crystal	symmetry	functional	result	experiment
TiTa2Mo	Fm-3m, #225	PET-OMat-S (machine-learned potential)	min. optical phonon freq. at Γ (imag. as negative) 107.2 1/cm	-
corundum-type V2O3	R-3c	PBEsol	electronic DOS in a window of about ±0.2 eV centered on the Fermi energy 0.304 states/eV per atom; electron spin polarization in an energy window around E_F 23.06 %; largest local spin magnetic moment μ_spin 1.018 Bohr magnetons	ordered moment 1.2 μB (for V)